Calculated properties

MACE-MPA-0 (machine-learned potential) run on Pt5S2Se6Te2 in P1, Sb substituting for Te (site 1 of 2), 1 in 4 (remark: doubtful: it includes the strain energy of another functional's geometry) finished: substitutional energy = 0.35 eV
PET-OMat-S (machine-learned potential) run on Zr4Co3Rh3Ni6 in Fmmm finished: ΔEf = -0.44 eV atom⁻¹